Task: estimate the TM result for NaTbSe2 [No. 166].
Answer: N(E) within ~0.2 eV of E_F 1.464 states/eV per atom, mean magnitude of the group velocity on the Fermi surface 0.416 10⁵ m/s, near-E_F spin polarization -100 % and maximum atom-resolved spin moment 5.737 Bohr magnetons

Task: estimate the HSE12s result for the (110) surface of TiVRuSn [F-43m] (11.1 Å film).
Answer: N(E) within ~0.2 eV of E_F 0.116 states/eV per atom, near-E_F spin polarization 95.50 % and maximum atom-resolved spin moment 2.758 Bohr magnetons

Q: What does LDA give for a (110) slab of AuCu [No. 221] (d_slab = 6.5 Å) (remark: doubtful)?
A: The N(E) within ~0.2 eV of E_F is 0.311 states/eV per atom.

Task: estimate the r2SCAN+rVV10 result for a 2D slab of HfTiSe2Te2 [No. 8] (3 layers thick).
Answer: N(E) within ~0.2 eV of E_F 0.205 states/eV per atom

Task: estimate the SG4 result for a (101) slab of Y2ScCu3 [No. 123] (d_slab = 12.7 Å).
Answer: N(E) within ~0.2 eV of E_F 0.719 states/eV per atom

Q: What does HSE06 give for a (0001) slab of Ta3W [No. 166] (d_slab = 3.8 Å)?
A: The N(E) within ~0.2 eV of E_F is 0.585 states/eV per atom.

Task: estimate the LDA result for ZrPt2Se4Te2 [No. 8].
Answer: N(E) within ~0.2 eV of E_F 0.224 states/eV per atom

Q: What does r2SCAN give for a (110) slab of Ca3Pd2Ag [No. 123] (d_slab = 5.0 Å)?
A: The N(E) within ~0.2 eV of E_F is 0.404 states/eV per atom.

Task: estimate the r2SCAN+rVV10 result for the (001) surface of Rh2ZnIn5 [P42/m] (3.6 Å film).
Answer: N(E) within ~0.2 eV of E_F 0.686 states/eV per atom

Q: What does PBEsol give for a (11-20) slab of NiSnSb2 [No. 156] (d_slab = 4.1 Å)?
A: The N(E) within ~0.2 eV of E_F is 0.750 states/eV per atom.

Q: What does r2SCAN give for a (001) slab of CrIr2 [No. 63] (d_slab = 4.2 Å)?
A: The N(E) within ~0.2 eV of E_F is 1.244 states/eV per atom.

Task: estimate the r2SCAN result for a (101) slab of Co5Si [No. 123] (d_slab = 7.4 Å).
Answer: N(E) within ~0.2 eV of E_F 0.698 states/eV per atom, near-E_F spin polarization -53.34 % and maximum atom-resolved spin moment 2.122 Bohr magnetons

Q: What does PBEsol give for the (110) surface of Pt8Sb [I4/mmm] (11.9 Å film)?
A: The N(E) within ~0.2 eV of E_F is 1.134 states/eV per atom.

Task: estimate the rev-vdW-DF2 result for a (0001) slab of Mg2ScPd2 [No. 164] (d_slab = 11.0 Å) (remark: doubtful).
Answer: N(E) within ~0.2 eV of E_F 0.571 states/eV per atom

Q: What does HISS give for the (001) surface of YPt4Ge [Pmma] (20.5 Å film)?
A: The N(E) within ~0.2 eV of E_F is 0.246 states/eV per atom.

Q: What does HSEsol give for W3Cr2 [No. 123]?
A: The N(E) within ~0.2 eV of E_F is 0.325 states/eV per atom.